Simulation summary

WSeS (P-3m1), Se on W's site | r2SCAN+rVV10 with HSE06 band edges | ε(-/0) − Ev: 0.72 eV | Ec − ε(-/0): 0.67 eV | ε(2-/-) − Ev: 1.31 eV | Ec − ε(2-/-): 0.08 eV
SiAs4Se8 (F-43m), P_{Si} center | r2SCAN+rVV10 with HSE06 band edges | ε(-/+) − Ev: 0.54 eV | Ec − ε(-/+): 0.49 eV
Cu2HfTe2S (C2/m), Nb_{Hf} center, growth conditions most conducive to defect formation | r2SCAN with HSE06 band edges | formation energy (charge +1, Fermi level at VBM): 1.05 eV | formation energy (charge 0, Fermi level at VBM): 1.10 eV | formation energy (charge -1, Fermi level at VBM): 1.84 eV
YNiSb (110) (F-43m), outermost layer YNiSb, subsurface YNiSb, from the bulk band edges | HSE | conduction band minimum below the vacuum level: 3.23 eV
alpha-Al2O3 (R-3c), C on Al's site next to Ti on Al's site | r²SCAN (remark: C_Al–Ti_Al(0) has rearranged away from the named sites) | E_bind for C_{Al}^{0} + Ti_{Al}^{0} ⇌ (C_{Al}-Ti_{Al})^{0} (energy released on pairing): 1.59 eV
LaYZn2As2O2 (P4mm), Mg_{La} center, growth conditions most conducive to defect formation | r2SCAN with HSE06 band edges | formation energy (charge 0, Fermi level at VBM): 1.32 eV | formation energy (charge -1, Fermi level at VBM): 1.33 eV
HgCdTeSe (R3m), Sm on Hg's site | r2SCAN+rVV10 with HSE06 band edges (remark: 4f levels left out) | ε(0/+) − Ev: 0.40 eV | Ec − ε(0/+): 0.00 eV
alpha-barium pentafluoroaluminate (110), outermost layer a half layer of F, subsurface F, from the bulk band edges | r²SCAN | conduction band minimum below the vacuum level: 0.62 eV
Al4C2SeS (I-4), C_{S} center | r2SCAN with HSE06 band edges | zero-phonon line for hole capture in charge state -2: 1.56 eV | structural relaxation energy after a defect of charge -2 captures a hole: 0.42 eV | mean energy of the phonons coupled to hole capture by a centre of charge -2: 43 meV | lower limit of the Huang-Rhys parameter for hole capture at q = -2: 9.7 | classical nonradiative hole-trapping barrier (defect charge -2 before capture): 0.77 eV | emission peak energy for radiative hole capture in charge state -2: 1.14 eV
Zn3In2Se6 (R3), Li_{Zn} center | r2SCAN+rVV10 with HSE06 band edges (remark: further charges may be stable) | full width at half maximum of the emission band at 300 K for electron capture at charge 0: 0.35 eV
Li2O (Pnma), (101) surface, ending in Li2O over Li, from the bulk band edges | HSE (remark: The electron affinity lies outside the usual range, so it may be wrong) | E_vac − E_VBM: 3.23 eV
MgTa2O6 (magnesium tantalate) (P42/mnm), N_{O} center, 4f position, fractional coordinates 0.31, 0.31, 0 | HSE (remark: further charges may be stable) | ε(-/0) − Ev: 1.36 eV | Ec − ε(-/0): 3.04 eV
orthorhombic MnCoSi (101) (Pnma), outermost layer MnSi, subsurface Mn | r²SCAN | change in distance of the outermost Mn atoms from the slab midplane on relaxation: -0.16 angstrom | change in distance of the outermost Si atoms from the slab midplane on relaxation: -0.03 angstrom
C2H9BKN (P21/c), v_{N} center | DD-RSH-CAM | ε(0/+) − Ev: 3.20 eV | Ec − ε(0/+): 4.32 eV | ε(-/0) − Ev: 5.10 eV | Ec − ε(-/0): 2.42 eV
Ca2MnHfO6 (P21/c), (001) surface, ending in 2 O over MnHf, from the bulk band edges | HSE | E_vac − E_VBM: 7.25 eV
zinc-blende ZnSe, (v_{Zn}–H_{i}) defect complex | HSE (remark: the host may rearrange around v_Zn–H_i(+1)) | ε(-/+) − Ev: 0.29 eV | Ec − ε(-/+): 2.13 eV
Sr2La2Cr3MoO12 (001) (C2/m), outermost layer a half layer of Cr, subsurface O | r2SCAN+U | tensile surface stress τ averaged over in-plane directions: -0.6 N/m
wurtzite gallium nitride, Cu_{Ga} center | r2SCAN with HSE06 band edges | unpaired electron count at charge +1: 3 | unpaired electron count at charge 0: 2 | unpaired electron count at charge -1: 1 | unpaired electron count at charge -2: 0.00
SrSnF4 (P4/nmm) | r2SCAN+rVV10 | exfoliation energy per unit area: 20.5 meV/Å² | per-atom exfoliation energy: 31 meV atom⁻¹ | monolayer E_vac − E_VBM: 6.00 eV
MgNi2O3 (101) (Immm), outermost layer NiO, subsurface MgO | r2SCAN+U | surface energy γ: 1.83 J/m²
CuHg2InS4 (Pmn21), Mg_{Cu} center | r2SCAN with HSE06 band edges | ε(0/+) − Ev: 0.72 eV | Ec − ε(0/+): 0.00 eV
Na3As (sodium arsenide) (P63/mmc), N_{As} center, growth conditions most conducive to defect formation | r2SCAN with HSE06 band edges (remark: further charges may be stable) | formation energy (charge +1, Fermi level at VBM): 2.02 eV | formation energy (charge 0, Fermi level at VBM): 2.29 eV
C4H4O2N2 (P-1), v_{N}^{0} center, N-rich chemical potentials, position 2i, (x, y, z) = (0.26, 0.95, 0.67) | r2SCAN+rVV10 | formation energy of the unrelaxed defect: 3.89 eV | ΔM_net: 1 Bohr magnetons
TbIr4B4 (P42/n), (110) surface, ending in half a plane of Tb over B | r²SCAN | change in distance of the outermost Tb atoms from the slab midplane on relaxation: -0.36 angstrom
baddeleyite (zirconia), Ni_{Zr} center | r2SCAN with HSE06 band edges | unpaired electron count at charge +2: 0.00 | unpaired electron count at charge 0: 0.00 | unpaired electron count at charge -1: 1 | unpaired electron count at charge -2: 2 | unpaired electron count at charge -4: 0.00
Mg3N2 (R-3c), (10-11) surface, ending in half a plane of Mg over N, Mg and Mg, from the bulk band edges | r²SCAN | conduction band minimum below the vacuum level: 2.81 eV
Zr3AlN (Cmcm), v_{N}^{0} center, N-rich conditions | r²SCAN | formation energy of the unrelaxed defect: 5.02 eV | ΔM_net: 0.0 Bohr magnetons
hexagonal boron nitride, Na interstitial migration, charge state +1 | HSE | migration barrier in the (0 0 1) plane: 0.37 eV
BaCaMgAsP (Cmc21), Mg vacancy | r2SCAN+rVV10 with HSE06 band edges (remark: further charges may be stable) | ε(3+/4+) − Ev: 0.01 eV | Ec − ε(3+/4+): 1.30 eV | ε(2-/3+) − Ev: 0.10 eV | Ec − ε(2-/3+): 1.21 eV
Al2(CN2)3 (R-3c), Ti_{Al} center | r2SCAN with HSE06 band edges | zero-phonon line for hole capture in charge state 0: 2.27 eV | structural relaxation energy after a defect of charge 0 captures a hole: 0.64 eV | mean energy of the phonons coupled to hole capture by a centre of charge 0: 110 meV | lower limit of the Huang-Rhys parameter for hole capture at q = 0: 5.8 | classical nonradiative hole-trapping barrier (defect charge 0 before capture): 1.04 eV | emission peak energy for radiative hole capture in charge state 0: 1.63 eV
BaSr4Au2O8 (I4/mmm), Li on Sr's site | HSE (remark: further charges may be stable) | ε(-/0) − Ev: 0.37 eV | Ec − ε(-/0): 2.64 eV
Mg3V2O8 (magnesium orthovanadate) (Cmce), (010) surface plane, outermost layer a half layer of MgO2, subsurface VO2, from the bulk band edges | r²SCAN | conduction band minimum below the vacuum level: 5.06 eV